First-principles data

Q: What does AMSET without the carriers' screening of phonons (r2SCAN's bands fitted to HSE06's, with spin-orbit coupling) give for tetragonal BeHgTe2 [I-42d]?
A: The polar optical phonon (POP) fraction of intrinsic hole scattering at 300 K is 97 %, the AMSET p-type PF_best/PF_worst at 300 K and the optimal doping for the best axis is 1.0, the maximum p-type power factor along the best axis at 300 K from AMSET is 7.3 μW/(cm K²), the p-type conductivity at p = 10¹⁹ cm⁻³ and 300 K (AMSET) is 72 S/cm and the AMSET carrier mobility at a p-type doping level of 10¹⁹ cm⁻³ and T = 300 K is 45 cm2/V·s.

Q: What does AMSET without the carriers' screening of phonons (r2SCAN's bands fitted to HSE06's, with spin-orbit coupling) give for BiInTe [Pnma]?
A: The polar optical phonon (POP) fraction of intrinsic hole scattering at 300 K is 86 %, the AMSET p-type PF_best/PF_worst at 300 K and the optimal doping for the best axis is 54.4, the maximum p-type power factor along the best axis at 300 K from AMSET is 24.9 μW/(cm K²), the p-type conductivity at p = 10¹⁹ cm⁻³ and 300 K (AMSET) is 121 S/cm and the AMSET carrier mobility at a p-type doping level of 10¹⁹ cm⁻³ and T = 300 K is 76 cm2/V·s.